Formula  Space group  System  Functional  Remark  Result
YRhAu2  P4/mmm  neutral Y vacancy, 32-atom cell  r2SCAN  -  density of states within about 0.4 eV of the Fermi level 0.322 states/eV per atom
alpha-MoB₂  -  F_B center, site fraction 1/16  LDA  -  density of states within about 0.4 eV of the Fermi level 0.449 states/eV per atom
A15 Nb₃Si  -  Ni_Nb center, site fraction 1/24  HSE06  -  density of states within about 0.4 eV of the Fermi level 0.697 states/eV per atom
Si₄C  Imm2  As_Si center (site 2 of 5), site fraction 1/40  r2SCAN+SOC  -  density of states within about 0.4 eV of the Fermi level 0.087 states/eV per atom
Ni₃Co₃Mn  P6₃/m  -  HSE06  -  density of states within about 0.4 eV of the Fermi level 0.406 states/eV per atom; spin polarisation near the Fermi level -42.54 %; largest spin moment on one atom 3.919 μB
RuScK₂O₆  Fm-3m  Sr_K center, site fraction 1/8  HSE06  -  density of states within about 0.4 eV of the Fermi level 0.374 states/eV per atom
MoTi₂Si₂  P4/mbm  -  MN12-L  -  density of states within about 0.4 eV of the Fermi level 0.424 states/eV per atom
In₃Sc₉O₂  P-3m1  -  PBEsol  -  density of states within about 0.4 eV of the Fermi level 0.880 states/eV per atom
WNbTa₂S₈  P-6m2  Nb_Ta⁰ center, 36-atom simulation cell  r2SCAN+D3(BJ)  -  density of states within about 0.4 eV of the Fermi level 0.489 states/eV per atom
ordered LaGa₀.₅Al₂.₅  Amm2  Cd_Ga center, site fraction 1/4  LDA  -  density of states within about 0.4 eV of the Fermi level 0.358 states/eV per atom
IrRh4  R-3m  Co substituting for Rh (next to 3 Ir and 9 Rh), 1 in 28  PBEsol  -  density of states within about 0.4 eV of the Fermi level 1.262 states/eV per atom; spin polarisation near the Fermi level 0.58 %; net spin moment of the cell 1.675 μB; largest spin moment on one atom 1.460 μB
PdNb2S2Se4  C2/m  neutral Se vacancy (next to 2 Nb and 1 Pd), 27-atom cell  PBEsol  -  density of states within about 0.4 eV of the Fermi level 0.354 states/eV per atom
AgLaCaSi₃  Fmmm  Siᵢ⁰ center, 24-atom simulation cell  r2SCAN  -  density of states within about 0.4 eV of the Fermi level 0.370 states/eV per atom
IrV₆Ge  Pm-3  Zn_Ge center, site fraction 1/4  r2SCAN+SOC  -  density of states within about 0.4 eV of the Fermi level 0.910 states/eV per atom
Pd₂Si  P31m  -  HSE06  -  density of states within about 0.4 eV of the Fermi level 0.176 states/eV per atom
SnRh₂Ti  I4/mmm  V_Rh⁰ center, 32-atom simulation cell  SOGGA11  doubtful: the average over energy may be far from the value at the Fermi level itself, and can even change the other way  density of states within about 0.4 eV of the Fermi level 0.502 states/eV per atom
Al₂ScLa  P4/mmm  Zn_Al center, x_Zn = 12.5%  HSE06  -  density of states within about 0.4 eV of the Fermi level 0.425 states/eV per atom
In₂PtMg₆  P31m  -  PBEsol  -  density of states within about 0.4 eV of the Fermi level 0.362 states/eV per atom
YAu2Si2  I4/mmm  As substituting for Si, 1 in 10  LDA  -  density of states within about 0.4 eV of the Fermi level 0.260 states/eV per atom
Al₂₀Ag₁₁Cd  I-4m2  -  LDA  -  density of states within about 0.4 eV of the Fermi level 0.366 states/eV per atom
MgPtIn4  I4/mcm  -  vdW-DF2  -  density of states within about 0.4 eV of the Fermi level 0.391 states/eV per atom
Zr₂S₃  P-31c  -  HSE03  -  density of states within about 0.4 eV of the Fermi level 0.357 states/eV per atom
MgCu8In3  Cm  -  vdW-DF3-opt2  -  density of states within about 0.4 eV of the Fermi level 0.351 states/eV per atom
Pt₂B  Fddd  Hᵢ⁰ center, 24-atom simulation cell  PBEsol  -  density of states within about 0.4 eV of the Fermi level 0.264 states/eV per atom